Computed values

gaseous Mo(C6H6)2 by PBE0-D3(BJ) -> molecular dipole 0.00 D, energy of the highest occupied molecular orbital (HOMO) -4.10 eV, theoretical HOMO-LUMO gap 3.51 eV, zero-point energy (ZPE) 535.8 kJ mol⁻¹, molar entropy in the standard state at 298 K 395 J/(mol K)
gaseous PMe2(iPr), name: isopropyldimethylphosphine by ωB97M-V without VV10//ωB97X-D3(BJ) -> net dipole moment 1.26 D
gaseous Mo(PF3)6 by PBE0-D3(BJ) -> molecular dipole 0.01 D, energy of the highest occupied molecular orbital (HOMO) -7.92 eV, theoretical HOMO-LUMO gap 6.47 eV, zero-point energy (ZPE) 170.9 kJ mol⁻¹, molar entropy in the standard state at 298 K 793 J/(mol K)
boron–molybdenum neutral-atom pair in isolation, μ < 0 if Mo is δ−, lowest-energy electronic solution found by scalar-relativistic r2SCAN -> electric dipole moment at an internuclear distance of 0.125 Å 1.11 D, electric dipole moment at an internuclear distance of 0.15 Å 1.03 D, electric dipole moment at an internuclear distance of 0.2 Å 1.03 D, electric dipole moment at an internuclear distance of 0.25 Å 1.08 D, electric dipole moment at an internuclear distance of 0.3 Å 1.26 D, electric dipole moment at an internuclear distance of 0.35 Å 1.26 D
an isolated pair of neutral Br and In atoms, lowest electronic state found, positive if the In end is positive by scalar-relativistic r2SCAN -> electric dipole moment at an internuclear distance of 2.2 Å 0.91 D
gaseous GeCl3(OEt), name: trichloro(ethoxy)germane by ωB97M-V without VV10//ωB97X-D3(BJ) -> net dipole moment 1.87 D
gaseous RhOCl(CO)2 by ωB97X-D3(BJ) -> net dipole moment 1.44 D
gaseous Rh(CO)3(NO) by PBE0-D3(BJ) -> permanent electric dipole moment 0.07 D, HOMO eigenvalue -7.19 eV, theoretical HOMO–LUMO gap 5.00 eV, zero-point energy (ZPE) 82.4 kJ mol⁻¹, molar entropy under standard conditions of pressure, 298 K 417 J/(mol K), harmonic ν̃ of the most intense IR band 2132 cm-1
gaseous RuH(PhEt)(NH2), PhEt: ethylbenzene by ωB97X-D3(BJ) -> net dipole moment 2.90 D
gaseous SiH2(OSiMe3), name: dihydrido(trimethylsiloxo)silicon by ωB97M-V without VV10//ωB97X-D3(BJ) -> net dipole moment 1.27 D
gaseous Ru(allyl)2, name: bis(allyl)ruthenium by ωB97M-V without VV10//ωB97X-D3(BJ) (remark: a ground state's spin is unsure) -> net dipole moment 0.36 D
an isolated pair of neutral Sc and Ba atoms, lowest electronic state found, positive if the Ba end is positive by scalar-relativistic r2SCAN -> electric dipole moment at an internuclear distance of 2 Å 2.15 D, electric dipole moment at an internuclear distance of 2.2 Å 3.84 D, electric dipole moment at an internuclear distance of 2.4 Å 3.98 D, electric dipole moment at an internuclear distance of 2.6 Å 4.45 D
gaseous SiF3(NHEt) by PBE0-D3(BJ) -> permanent electric dipole moment 3.07 D, HOMO eigenvalue -7.79 eV, theoretical HOMO–LUMO gap 7.40 eV, zero-point energy (ZPE) 243.8 kJ mol⁻¹, molar entropy under standard conditions of pressure, 298 K 388 J/(mol K), harmonic ν̃ of the most intense IR band 955 cm-1
gaseous PtMe2(tmeda), tmeda: tetramethylethylenediamine by PBE0-D3(BJ) -> permanent electric dipole moment 6.71 D, HOMO eigenvalue -5.24 eV, theoretical HOMO–LUMO gap 4.80 eV, zero-point energy (ZPE) 787.2 kJ mol⁻¹, molar entropy under standard conditions of pressure, 298 K 505 J/(mol K), harmonic ν̃ of the most intense IR band 2976 cm-1
gaseous dmamp, name: 1-dimethylamino-2-methyl-2-propoxyl radical by ωB97M-V without VV10//ωB97X-D3(BJ) -> net dipole moment 2.26 D
copper–gallium neutral-atom pair in isolation, μ < 0 if Ga is δ−, lowest-energy electronic solution found by scalar-relativistic r2SCAN -> electric dipole moment at an internuclear distance of 0.25 Å -1.27 D, electric dipole moment at an internuclear distance of 0.3 Å 0.26 D, electric dipole moment at an internuclear distance of 0.35 Å 0.16 D, electric dipole moment at an internuclear distance of 0.4 Å 0.14 D, electric dipole moment at an internuclear distance of 0.45 Å 0.27 D, electric dipole moment at an internuclear distance of 0.5 Å 1.48 D
gaseous SiMe3I, name: iodotrimethylsilane by ωB97M-V without VV10//ωB97X-D3(BJ) -> net dipole moment 2.51 D
nickel–silver neutral-atom pair in isolation, μ < 0 if Ag is δ−, lowest-energy electronic solution found by scalar-relativistic r2SCAN -> electric dipole moment at an internuclear distance of 0.7 Å 1.76 D, electric dipole moment at an internuclear distance of 0.8 Å 1.97 D, electric dipole moment at an internuclear distance of 0.9 Å 2.09 D, electric dipole moment at an internuclear distance of 1 Å 2.00 D, electric dipole moment at an internuclear distance of 1.1 Å 1.47 D, electric dipole moment at an internuclear distance of 1.2 Å 0.66 D
rhodium–xenon neutral-atom pair in isolation, μ < 0 if Xe is δ−, lowest-energy electronic solution found by scalar-relativistic r2SCAN -> electric dipole moment at an internuclear distance of 0.35 Å -3.52 D, electric dipole moment at an internuclear distance of 0.4 Å -4.02 D, electric dipole moment at an internuclear distance of 0.45 Å -4.32 D, electric dipole moment at an internuclear distance of 0.5 Å -3.94 D, electric dipole moment at an internuclear distance of 0.6 Å 2.63 D, electric dipole moment at an internuclear distance of 0.7 Å 1.09 D
gaseous NbI3, name: niobium triiodide by ωB97M-V without VV10//ωB97X-D3(BJ) -> net dipole moment 0.92 D
gaseous PtH2(CH2CHCH2)2 by ωB97X-D3(BJ) -> net dipole moment 2.31 D
gaseous IrHCl2, name: dichlorohydridoiridium by ωB97M-V without VV10//ωB97X-D3(BJ) -> net dipole moment 0.16 D
gaseous WO(CH3)F3 by ωB97X-D3(BJ) -> net dipole moment 2.04 D
gaseous PCl2(NEtMe) by PBE0-D3(BJ) -> permanent electric dipole moment 3.50 D, HOMO eigenvalue -7.39 eV, theoretical HOMO–LUMO gap 6.61 eV, zero-point energy (ZPE) 302.3 kJ mol⁻¹, molar entropy under standard conditions of pressure, 298 K 411 J/(mol K), harmonic ν̃ of the most intense IR band 467 cm-1